Calculated properties

| formula | space group | case | method | remark | result |
|---|---|---|---|---|---|
| ZrSiC2 | P3m1 | neutral Zr vacancy (site 2 of 3), 36-atom cell | RPBE | doubtful | net spin moment of the cell 0.401 μB; largest spin moment on one atom 0.049 μB |
| PbGe | F-43m | (110) surface, 4.6 Å film | AM05 | doubtful: it includes the strain energy of another functional's geometry | surface energy 0.4 J/m2 |
| TiIrO4 | Cmmm | (010) surface, 9.7 Å film | revPBE | - | work function 5.7 eV |
| rhombohedral Ba₂CuO₂Cl | R3̄m | neutral Vac_{Cu}, 24-atom simulation cell, with respect to the elemental phases | PBE | doubtful: it includes the strain energy of another functional's geometry | formation energy 2.0 eV |
| monoclinic ordered AlP₀.₅As₀.₅ | Cm | - | r2SCAN | - | mean electronic relative permittivity 7.757; long-wavelength refractive index (mean over directions) 2.785 |
| orthorhombic HfSnO₄ | P2₁2₁2 | - | PBE | - | calculated band gap 2.6 eV |
| (110)-oriented cubic Fe₃Sn surface | Fm3̄m | thickness t = 8.4 Å | PBEsol | - | mean distance to the nearest neighbour 2.480 Å; distance between the film's outermost nuclei 7.248 Å; shortest distance between two atoms 2.382 Å |
| (010)-oriented monoclinic Li₂AgBr₃ surface | C2/m | thickness t = 12.0 Å | PBE | - | ionization energy 5.9 eV |